Simulation summary

formula  symmetry  method  remark  result
AlBiSr₂S₅  Cmc2₁, No. 36  r²SCAN + spin-orbit coupling  -  relaxation-time-normalized electrical conductivity of the undoped crystal parallel to the a axis at 900 K 0.00013 ×10¹⁸ per Ω m s; relaxation-time-normalized electrical conductivity of the undoped crystal parallel to the b axis at 900 K 3.8e-05 ×10¹⁸ per Ω m s; c-axis electrical conductivity per relaxation time σ/τ of the undoped material at 900 K 3.4e-05 ×10¹⁸ per Ω m s
cubic antiperovskite Rb₃OBr  -  r²SCAN + spin-orbit coupling  The undoped crystal's own electrons and holes change the coefficient by 10 μV/K or more up to 10¹⁸ per cm³ at 600 K and up to 10¹⁹ at 900 K, and the second set's often at heavier doping and lower temperature too. Those values, of which some even have their sign reversed, hang on the gap, and on giving electrons and holes the same relaxation time. r2SCAN usually makes a gap too narrow. HSE06 gives these bands a gap of 1.61 eV  relaxation-time-normalized electrical conductivity of the undoped crystal at 600 K 0.0035 ×10¹⁸ per Ω m s; relaxation-time-normalized electrical conductivity of the undoped crystal at 900 K 0.093 ×10¹⁸ per Ω m s
Sr₄As₂O  I4/mmm, No. 139  HSE06 + spin-orbit coupling  -  relaxation-time-normalized electrical conductivity of the undoped crystal parallel to the a axis at 900 K 0.00015 ×10¹⁸ per Ω m s; c-axis electrical conductivity per relaxation time σ/τ of the undoped material at 900 K 4.5e-05 ×10¹⁸ per Ω m s
Ag₂SiP₂  I-42d, No. 122  r²SCAN + spin-orbit coupling  The undoped crystal's own electrons and holes change the coefficient by 10 μV/K or more up to 10¹⁸ per cm³ at 600 K and up to 10¹⁹ at 900 K, and the second set's often at heavier doping and lower temperature too. Those values, of which some even have their sign reversed, hang on the gap, and on giving electrons and holes the same relaxation time. r2SCAN usually makes a gap too narrow. HSE06 gives these bands a gap of 0.62 eV  relaxation-time-normalized electrical conductivity of the undoped crystal parallel to the a axis at 300 K 0.0014 ×10¹⁸ per Ω m s; relaxation-time-normalized electrical conductivity of the undoped crystal parallel to the a axis at 600 K 0.11 ×10¹⁸ per Ω m s; relaxation-time-normalized electrical conductivity of the undoped crystal parallel to the a axis at 900 K 0.60 ×10¹⁸ per Ω m s; c-axis electrical conductivity per relaxation time σ/τ of the undoped material at 300 K 0.0011 ×10¹⁸ per Ω m s; c-axis electrical conductivity per relaxation time σ/τ of the undoped material at 600 K 0.080 ×10¹⁸ per Ω m s; c-axis electrical conductivity per relaxation time σ/τ of the undoped material at 900 K 0.41 ×10¹⁸ per Ω m s
PdSeO₄  C2/c, No. 15  r²SCAN + spin-orbit coupling  The undoped crystal's own electrons and holes change the coefficient by 10 μV/K or more up to 10¹⁸ per cm³ at 900 K, and the second set's often at heavier doping and lower temperature too. Those values hang on the gap, and on giving electrons and holes the same relaxation time. r2SCAN usually makes a gap too narrow. HSE06 gives these bands a gap of 3.26 eV; The holes are so heavy that they may hop rather than move in bands, which the calculation assumes  intrinsic conductivity normalised by the scattering time τ along the axis of highest σ at 900 K 0.00075 ×10¹⁸ per Ω m s; intrinsic conductivity per relaxation time σ/τ at 900 K along the second most conductive axis 0.00055 ×10¹⁸ per Ω m s; undoped conductivity-to-relaxation-time ratio in the third most conductive principal direction at 900 K 0.00046 ×10¹⁸ per Ω m s
ordered InAs₀.₂₅P₀.₇₅  Amm2, No. 38  HSE06 + spin-orbit coupling  -  relaxation-time-normalized electrical conductivity of the undoped crystal at 600 K 0.00011 ×10¹⁸ per Ω m s; relaxation-time-normalized electrical conductivity of the undoped crystal at 900 K 0.0067 ×10¹⁸ per Ω m s
Cu₃NaTe₂  R-3m, No. 166  HSE06 + spin-orbit coupling  -  relaxation-time-normalized electrical conductivity of the undoped crystal at 600 K 0.0012 ×10¹⁸ per Ω m s; relaxation-time-normalized electrical conductivity of the undoped crystal at 900 K 0.030 ×10¹⁸ per Ω m s
Ba8Bi4O17  P1  HSE06 + spin-orbit coupling  -  relaxation-time-normalized electrical conductivity of the undoped crystal at 900 K 0.00032 ×10¹⁸ per Ω m s
Ga₂SrTe₄  I422, No. 97  r²SCAN + spin-orbit coupling  The undoped crystal's own electrons and holes change the coefficient by 10 μV/K or more up to 10¹⁸ per cm³ at 600 K and up to 10¹⁹ at 900 K, and the second set's often at heavier doping and lower temperature too. Those values, of which some even have their sign reversed, hang on the gap, and on giving electrons and holes the same relaxation time. r2SCAN usually makes a gap too narrow. HSE06 gives these bands a gap of 0.71 eV  relaxation-time-normalized electrical conductivity of the undoped crystal parallel to the a axis at 300 K 0.00043 ×10¹⁸ per Ω m s; relaxation-time-normalized electrical conductivity of the undoped crystal parallel to the a axis at 600 K 0.062 ×10¹⁸ per Ω m s; relaxation-time-normalized electrical conductivity of the undoped crystal parallel to the a axis at 900 K 0.43 ×10¹⁸ per Ω m s; c-axis electrical conductivity per relaxation time σ/τ of the undoped material at 300 K 0.00082 ×10¹⁸ per Ω m s; c-axis electrical conductivity per relaxation time σ/τ of the undoped material at 600 K 0.096 ×10¹⁸ per Ω m s; c-axis electrical conductivity per relaxation time σ/τ of the undoped material at 900 K 0.60 ×10¹⁸ per Ω m s
CaCu2F8  I422  r²SCAN + spin-orbit coupling  The undoped crystal's own electrons and holes change the coefficient by 10 μV/K or more up to 10¹⁸ per cm³ at 900 K, and the second set's often at heavier doping and lower temperature too. Those values hang on the gap, and on giving electrons and holes the same relaxation time. r2SCAN usually makes a gap too narrow. HSE06 gives these bands a gap of 3.84 eV; The holes are so heavy that they may hop rather than move in bands, which the calculation assumes  relaxation-time-normalized electrical conductivity of the undoped crystal parallel to the a axis at 900 K 0.00024 ×10¹⁸ per Ω m s; c-axis electrical conductivity per relaxation time σ/τ of the undoped material at 900 K 0.00034 ×10¹⁸ per Ω m s
Ta₂TiMg₂N₆  C2/m, No. 12  r²SCAN + spin-orbit coupling  The undoped crystal's own electrons and holes change the coefficient by 10 μV/K or more up to 10¹⁸ per cm³ at 900 K, and the second set's often at heavier doping and lower temperature too. Those values hang on the gap, and on giving electrons and holes the same relaxation time. r2SCAN usually makes a gap too narrow. HSE06 gives these bands a gap of 1.65 eV  relaxation-time-normalized electrical conductivity of the undoped crystal at 600 K 0.00024 ×10¹⁸ per Ω m s; relaxation-time-normalized electrical conductivity of the undoped crystal at 900 K 0.016 ×10¹⁸ per Ω m s
CuTmGe  P6₃/mmc, No. 194  r²SCAN + spin-orbit coupling  The undoped crystal's own electrons and holes change the coefficient by 10 μV/K or more up to 10²¹ per cm³ at 300 K, up to 10²¹ at 600 K and up to 10²¹ at 900 K, and the second set's often at heavier doping and lower temperature too. Those values, of which some even have their sign reversed, hang on the overlap, and on giving electrons and holes the same relaxation time. r2SCAN can close a real gap. In the DFT code and without spin-orbit coupling, HSE06 gives these bands no gap  relaxation-time-normalized electrical conductivity of the undoped crystal at 300 K 180 ×10¹⁸ per Ω m s; relaxation-time-normalized electrical conductivity of the undoped crystal at 600 K 180 ×10¹⁸ per Ω m s; relaxation-time-normalized electrical conductivity of the undoped crystal at 900 K 180 ×10¹⁸ per Ω m s
SnCdAsP  R3m, No. 160  r²SCAN + spin-orbit coupling  The undoped crystal's own electrons and holes change the coefficient by 10 μV/K or more up to 10²⁰ per cm³ at 300 K, up to 10²⁰ at 600 K and up to 10²⁰ at 900 K, and the second set's often at heavier doping and lower temperature too. Those values, of which some even have their sign reversed, hang on the overlap, and on giving electrons and holes the same relaxation time. r2SCAN can close a real gap. HSE06 gives these bands a gap of 0.05 eV  relaxation-time-normalized electrical conductivity of the undoped crystal at 300 K 3.6 ×10¹⁸ per Ω m s; relaxation-time-normalized electrical conductivity of the undoped crystal at 600 K 7.9 ×10¹⁸ per Ω m s; relaxation-time-normalized electrical conductivity of the undoped crystal at 900 K 13 ×10¹⁸ per Ω m s
Al₆Ge₅  R-3c, No. 167  r²SCAN + spin-orbit coupling  The undoped crystal's own electrons and holes change the coefficient by 10 μV/K or more up to 10¹⁸ per cm³ at 600 K and up to 10¹⁹ at 900 K, and the second set's often at heavier doping and lower temperature too. Those values, of which some even have their sign reversed, hang on the gap, and on giving electrons and holes the same relaxation time. r2SCAN usually makes a gap too narrow. HSE06 gives these bands a gap of 0.78 eV  relaxation-time-normalized electrical conductivity of the undoped crystal parallel to the a axis at 300 K 2.5e-05 ×10¹⁸ per Ω m s; relaxation-time-normalized electrical conductivity of the undoped crystal parallel to the a axis at 600 K 0.033 ×10¹⁸ per Ω m s; relaxation-time-normalized electrical conductivity of the undoped crystal parallel to the a axis at 900 K 0.46 ×10¹⁸ per Ω m s; c-axis electrical conductivity per relaxation time σ/τ of the undoped material at 300 K 1.3e-05 ×10¹⁸ per Ω m s; c-axis electrical conductivity per relaxation time σ/τ of the undoped material at 600 K 0.017 ×10¹⁸ per Ω m s; c-axis electrical conductivity per relaxation time σ/τ of the undoped material at 900 K 0.28 ×10¹⁸ per Ω m s
α-ZnP₂  P4₃2₁2, No. 96  r²SCAN + spin-orbit coupling  -  relaxation-time-normalized electrical conductivity of the undoped crystal parallel to the a axis at 900 K 0.00041 ×10¹⁸ per Ω m s
TlAu₃Rb₂  Pmma, No. 51  r²SCAN + spin-orbit coupling  The undoped crystal's own electrons and holes change the coefficient by 10 μV/K or more up to 10²⁰ per cm³ at 300 K, up to 10²⁰ at 600 K and up to 10²¹ at 900 K, and the second set's often at heavier doping and lower temperature too. Those values, of which some even have their sign reversed, hang on the overlap, and on giving electrons and holes the same relaxation time. r2SCAN can close a real gap. HSE06 gives these bands no gap  relaxation-time-normalized electrical conductivity of the undoped crystal at 300 K 44 ×10¹⁸ per Ω m s; relaxation-time-normalized electrical conductivity of the undoped crystal at 600 K 46 ×10¹⁸ per Ω m s; relaxation-time-normalized electrical conductivity of the undoped crystal at 900 K 49 ×10¹⁸ per Ω m s
CuNa₂As  Cmcm, No. 63  r²SCAN + spin-orbit coupling  The undoped crystal's own electrons and holes change the coefficient by 10 μV/K or more up to 10¹⁹ per cm³ at 900 K, and the second set's often at heavier doping and lower temperature too. Those values hang on the gap, and on giving electrons and holes the same relaxation time. r2SCAN usually makes a gap too narrow. HSE06 gives these bands a gap of 1.27 eV  relaxation-time-normalized electrical conductivity of the undoped crystal at 600 K 0.0020 ×10¹⁸ per Ω m s; relaxation-time-normalized electrical conductivity of the undoped crystal at 900 K 0.066 ×10¹⁸ per Ω m s
AuCaSb  P6₃/mmc, No. 194  r²SCAN + spin-orbit coupling  The undoped crystal's own electrons and holes change the coefficient by 10 μV/K or more up to 10²⁰ per cm³ at 300 K, up to 10²⁰ at 600 K and up to 10²⁰ at 900 K, and the second set's often at heavier doping and lower temperature too. Those values, of which some even have their sign reversed, hang on the overlap, and on giving electrons and holes the same relaxation time. r2SCAN can close a real gap  relaxation-time-normalized electrical conductivity of the undoped crystal at 300 K 24 ×10¹⁸ per Ω m s; relaxation-time-normalized electrical conductivity of the undoped crystal at 600 K 29 ×10¹⁸ per Ω m s; relaxation-time-normalized electrical conductivity of the undoped crystal at 900 K 34 ×10¹⁸ per Ω m s
Ga3AsTe2Se  Cm  HSE06 + spin-orbit coupling  -  intrinsic conductivity normalised by the scattering time τ along the axis of highest σ at 900 K 0.0022 ×10¹⁸ per Ω m s; intrinsic conductivity per relaxation time σ/τ at 900 K along the second most conductive axis 0.0020 ×10¹⁸ per Ω m s; undoped conductivity-to-relaxation-time ratio in the third most conductive principal direction at 900 K 0.0012 ×10¹⁸ per Ω m s
AlCa₃As₃  Pnma, No. 62  HSE06 + spin-orbit coupling  -  relaxation-time-normalized electrical conductivity of the undoped crystal at 600 K 1.8e-05 ×10¹⁸ per Ω m s; relaxation-time-normalized electrical conductivity of the undoped crystal at 900 K 0.0022 ×10¹⁸ per Ω m s
SrPtGeO5  C2/c  r²SCAN + spin-orbit coupling  The undoped crystal's own electrons and holes change the coefficient by 10 μV/K or more up to 10¹⁹ per cm³ at 600 K and up to 10²⁰ at 900 K, and the second set's often at heavier doping and lower temperature too. Those values, of which some even have their sign reversed, hang on the gap, and on giving electrons and holes the same relaxation time. r2SCAN usually makes a gap too narrow. HSE06 gives these bands a gap of 1.90 eV  relaxation-time-normalized electrical conductivity of the undoped crystal at 600 K 0.034 ×10¹⁸ per Ω m s; relaxation-time-normalized electrical conductivity of the undoped crystal at 900 K 0.38 ×10¹⁸ per Ω m s
HgAg₂GeTe₃Se  Cm, No. 8  HSE06 + spin-orbit coupling  -  undoped conductivity-to-relaxation-time ratio in the third most conductive principal direction at 300 K 0.00028 ×10¹⁸ per Ω m s; undoped conductivity-to-relaxation-time ratio in the third most conductive principal direction at 600 K 0.039 ×10¹⁸ per Ω m s; undoped conductivity-to-relaxation-time ratio in the third most conductive principal direction at 900 K 0.31 ×10¹⁸ per Ω m s
Zr2RuPtSb2  I-42d  HSE06 + spin-orbit coupling  -  relaxation-time-normalized electrical conductivity of the undoped crystal at 900 K 0.00054 ×10¹⁸ per Ω m s
HfTiS4  C2/m  HSE06 + spin-orbit coupling  -  relaxation-time-normalized electrical conductivity of the undoped crystal at 600 K 0.00031 ×10¹⁸ per Ω m s; relaxation-time-normalized electrical conductivity of the undoped crystal at 900 K 0.021 ×10¹⁸ per Ω m s